First-principles data

| Compound | Space group | System | Functional | Remark | Result |
|---|---|---|---|---|---|
| near-interface oxygen interstitial in SiO2/4H-SiC(11-20) | - | 0.4 Å inward from interface 2 in amorphous SiO2, bonded to 1 C + 2 Si at q = 0 and to 2 Si at q = -2 | HISS | one site in one model; its rebonding leaves an atom further out short of a bond; its depth differs with its charge; the same calculation in HSE06 missed its lab check | Hubbard U of the defect level, U_eff, with q = -1 as the middle charge state 0.43 eV |
| NH3* → NH2* + H* on acac-precovered Ru(10-15) (1.8 acac/nm²) | - | 1.69 nm² cell, acac: acetylacetonate | optB88-vdW//rev-vdW-DF2 | the same calculation in rev-vdW-DF2 missed its lab check on clean surfaces' barriers; the clean surface's cell may differ in width | change in apparent activation energy relative to the clean surface, both measured from the gas phase 0.07 eV |
| cubic Sc2O3 | - | Cl interstitial, minimum-energy geometry along the jump path | DFT-HSE06 | a rival form or path lies close; not checked against measurements | P_min (q = +1, E_F at VBM), lowest principal value of the elastic dipole tensor P_ij (P > 0 for expansion) 14.0 eV; middle of the three eigenvalues of the elastic dipole P, charge state q = +1, Fermi level pinned at the VBM, P > 0 for expansion 21.5 eV; highest elastic dipole principal value for the defect with charge +1, Fermi level at the top of the valence band (expansion positive) 31.8 eV |
| pristine Mo(110) | - | band of the symmetric Mo-N stretch of N bonded to two C and two Mo (mixed with the motion of the slab's own bonds; one mode per cell) at the reacting site before the step NMe2* → MeN=CH2* + H* (earlier: NMe2 is adsorbed alone), slab model with a cell area of 1.1 nm² | r2SCAN+rVV10 | - | average length of the stretching bonds 2.202 Å; Cartesian spring constant between the bonded atoms along the internuclear axis 5.6 eV/Å²; relative weight of the specified vibration in the band 45 % |
| Co | No. 194 | free-standing 1.19 nm thick (0001) film, slab of 6 atomic layers, ordered H adlayer (9.6 atoms/nm²) on the top surface, 300 K, transport along [11-20] | DFT-PBEsol | not checked against measurements | G_ball/W 15.2 G₀/nm; G_ballistic/A 0.990 ×10¹⁵ S/m²; per-area ballistic conductance ratio (G/A)/(G/A)_bulk 0.887; conductivity normalised by its bulk value at the same constant τ 0.760; ratio of majority-spin to total ballistic conductance 44 % |
| tin adatom on rhodium (111) | - | - | transition-state theory on PBEsol | the same calculation in r2SCAN+rVV10 missed its lab check on barriers; only a scale, as the barrier is under 3 kT | jump rate per path along the easiest diffusion direction at 250 °C 9.7e+10 s⁻¹; jump rate per path along the easiest diffusion direction at 400 °C 1.8e+11 s⁻¹ |
| gas-phase dissociation GaCl3(SMe2) → GaCl2(SMe2) + Cl | - | - | CCSD(T)//ωB97X-D3(BJ) | not checked against measurements | bond dissociation energy at 0 K 4.44 eV |
| a-Si3N4 surface model with 4.3 NH2 sites and 4.3 NH sites per nm² | - | etch step (*N)2(*NH)Si(NH2) + HF(g) → (*N)(*NH)SiF(NH2) + *NH (HF breaking the Si-N back bond (to *N), with a neighbouring group of the surface as the proton's relay), Si site with initial Si-N bond lengths of 1.71, 1.71, 1.81 and 1.85 Å, cleavage of the 1.85 Å bond, 1.16 nm² surface cell | rev-vdW-DF2//r2SCAN+rVV10 | not checked against measurements; its edge-sharing tetrahedra may be unusually reactive; one patch of a glass that a learned potential made; one site of one small amorphous model; the surface is metastable, as it has a lower form | relative energy of the product (separated reactants = 0) -1.90 eV |
| amorphous Ga2O3 | - | Ga atom (with a share of the trapped electrons; neighbours O at 1.91, 1.91 and 1.92 Å; nearest metal Ga at 2.53 Å; 1.49 Å from the defect) at an O vacancy with one H 3.0 Å away (charge -1; as H on metal; the missing O was bonded to 3 Ga; the metals nearest to the vacant site are Ga at 1.5 Å, Ga at 1.8 Å, Ga at 2.3 Å, Ga at 3.2 Å and Ga at 3.5 Å) | HSE06 on r2SCAN geometries | such values missed their lab check; a learned potential made the glass; metals trap two of the electrons | quadrupole interaction constant C_Q of the ⁷¹Ga nucleus -25.1 MHz; quadrupole asymmetry parameter η 0.20 |
| bare α-Al2O3(1-102) | - | C atom (in C5H7O2; bonded to H and 2 C) of reacted acetylacetone (enol) (split into C5H7O2 (on Al) and H (on O)), coverage 0.82 per nm² | r2SCAN on r2SCAN+rVV10 geometries | other products may be lower | net Bader charge of the carbon atom in the ground state -0.08 e; Bader charge on C in the core-hole state, including the charge of the hole -1.27 e; number of electrons gained by the adsorbate on core-hole formation from Bader analysis, which overestimates the charge transfer 0.11 |
| Pca2₁ HfO2 with 12.5% Ti on the cation sites | - | epitaxial constraint: polar phase (111), biaxial strain -2%, orientation of lowest energy for this phase, 1 SQS, Hf28Ti4O64 | HSE06 on r2SCAN+rVV10 geometries | not checked against measurements | computed energy band gap (counting any defect levels) 4.69 eV |
| α-cristobalite SiO2(101) with a single-silanol density of 4.9 nm⁻² | - | band of the O-H stretch of OH bonded to Hf (the 3rd highest in wavenumber of 3 such; one mode per cell) at the reacting site after the step O-HfCl(OH)2* + H2O → O-Hf(OH)3* + HCl (earlier: HfCl4 binds at O-H and loses Cl as HCl, then H2O replaces the grafted group's Cl with OH, releasing HCl (twice)), slab model with a cell area of 1.6 nm² | r2SCAN+rVV10 | not checked against measurements; the product may have lower forms | IR band intensity per simulation cell (electric field along the surface normal) 21 km/mol |
| Si–O bond-breaking reaction of SiF3-OTi(OH)3 (a molecular model of titanium silicate) with HF and H3O⁺ acting together in water | - | 3 extra explicit H2O, [preassociated etchant] = 1 M, associative mechanism | r2SCAN-D4/SMD//B3LYP-D4 | this method missed its lab check; the change with temperature is unreliable; the metal has fewer neighbors than in many solids, so may react far more easily than its film; the metal may hold too few waters; forms with a further bridge, which can be much lower, were left out | log₁₀(k_TST/s⁻¹) per bond (80 °C, [preassociated etchant] = 1 M) 6.4 |
| DMATMS on bare IrO2(110) | - | molecular adsorption, coverage 0.83 nm⁻² | rev-vdW-DF2 | the same calculation in r2SCAN+rVV10 missed its lab check; distant slab atoms move, so it may depend on the cell's size; the thin slab distorts; at best metastable, as a reacted form is lower in r2SCAN+rVV10 | binding energy to the surface (negative if bound) -2.53 eV |
| Se vacancy with added F near the interface of h-BN on monolayer WSe2 | - | defect depth 1.6 Å from interface 1, host monolayer WSe2 | TASK | one site in one model; one charge is only metastable; includes a wider rearrangement of the stack; the same calculation in HSE06 missed its lab check | E(0/-1) − E_v, 1L-WSe2 1.57 eV; E(-1/-2) − E_v, 1L-WSe2 1.86 eV |
| clean In0.5Ga0.5As(110) surface | - | etch step *AsH2 + *AsH → *As + AsH3(g) (AsH3 forming from AsH2 and a neighbouring AsH; once the site has reacted with 3 HCl), lateral cell size: 1.46 nm² | RPBE//r2SCAN+rVV10 | not checked against measurements; other bonds change too; the alloy is an ordered stand-in; the initial surface may have a lower form; the product's form varies between like surfaces | energy of reaction to form the isolated products -0.43 eV |
| diamond-cubic Ge | - | defect pair of a H interstitial and S at a substitutional site, minimum-energy configuration at every charge state | DFT-r2SCAN | - | P_min (q = +1, E_F at VBM), lowest principal value of the elastic dipole tensor P_ij (P > 0 for expansion) 0.9 eV; middle of the three eigenvalues of the elastic dipole P, charge state q = +1, Fermi level pinned at the VBM, P > 0 for expansion 0.9 eV; highest elastic dipole principal value for the defect with charge +1, Fermi level at the top of the valence band (expansion positive) 13.2 eV |
| interstitial Mg in amorphous TiB2 | - | initially placed in the largest voids and relaxed, averaged over sites | RPBE on r2SCAN geometries | the same calculation in r2SCAN missed its lab check; a learned potential made the glass; the glass settled further at some sites; other atoms move most in some hops; single hops understate the barrier to diffusion | smallest single-jump activation barrier 3.86 eV |
| clean AlN(10-10) | - | N atom (in C2H6N; bonded to 2 C, and to 2 Al of the surface) of reacted Ta(NMe2)5 (split into C8H24N4Ta (on Al and N) and C2H6N (on Al)), 0.59 nm⁻² coverage | r2SCAN ΔSCF on r2SCAN+rVV10 geometries | not checked against measurements; other products may be lower | N 1s core-level shift vs. N bonded to 2 C and Ta in gas-phase Ta(NMe2)5, averaged over 5 such atoms 0.17 eV; initial-state part of the N 1s shift relative to N bonded to 2 C and Ta in gaseous Ta(NMe2)5, a mean over 5 such atoms 1.05 eV; ΔE_FS, final-state part of the N 1s CLS referenced to N bound to 2 C and Ta in gaseous Ta(N(CH3)2)5, mean of 5 such atoms -0.88 eV |
| amorphous In-Ga-Zn-O (In:Ga:Zn = 1:4:1) | - | Zn atom (bonded to 4 O; to 5 O without the defect; 3.83 Å from the defect) at an O vacancy (charge 0; the missing O was bonded to 2 Ga and 1 Zn; nearest metals Ga at 1.6 Å, Zn at 1.7 Å, Ga at 2.2 Å, Ga at 2.6 Å and In at 3.3 Å) | LAK on r2SCAN geometries | such values missed their lab check; a learned potential made the glass | ⁶⁷Zn quadrupole coupling C_Q (eQV_zz/h) 22.2 MHz |
| otherwise H-covered Si(110) | - | band of the Si-H stretch of SiH bonded to Ge and two Si (one mode per cell) beside the reacting site before the step Si2H6(g) → Si2H5* + H* (at two bonded surface atoms (bare Si and bare Ge)), 1.3 nm² cell | rev-vdW-DF2 | not checked against measurements | IR band intensity per simulation cell (electric field along the surface normal) 10 km/mol |
| amorphous oxide of Ga and Zn in the atomic ratio 1:5 | - | O atom (bonded to 1 Ga and 3 Zn; 2.80 Å from the defect) at an O vacancy holding two H (charge +2; as one H on metal and a hydroxyl; the missing O was bonded to 1 Ga and 3 Zn; nearest metals Ga at 1.7 Å, Zn at 2.1 Å, Zn at 2.1 Å, Zn at 2.3 Å and Zn at 3.4 Å) | DFT-r2SCAN | not checked against measurements; a learned potential made the glass; without the cell's charged background, about 0.2 eV higher per unit of positive charge; with the core hole its sign may differ | initial-state O 1s core-level binding energy shift relative to the O average in the defect-free film -0.18 eV; change in the atom's initial-state O 1s binding energy on introducing the defect 0.11 eV |
| 3C-SiC (F-43m) with S on 3.12% of the C sites (1.5×10²¹ cm⁻³) | - | periodic array of neutral dopants, at the undoped r2SCAN lattice, no spin-orbit coupling | HSE06 on r2SCAN geometries | this method missed its lab check; the mass is rough, as the band is strongly mixed | electron effective mass from the plasma frequency 0.386 m_e; plasma energy E_p without background dielectric screening 3.29 eV |
| wurtzite GaN | P63mc | In on Ga's site next to Li on Ga's site, charge -1, spin 1/2, about Cs symmetry, nucleus: Ga with 4 N at 1.88 to 1.97 Å, 3.85 Å from the atom with the most spin, mean of 2 alike | PBEsol on HSE06 geometries | the isotropic part lacks core polarization | ⁶⁹Ga isotropic hyperfine coupling -16.6 MHz; ⁶⁹Ga anisotropic hyperfine parameter b (A∥ = a + 2b) 0.44 MHz |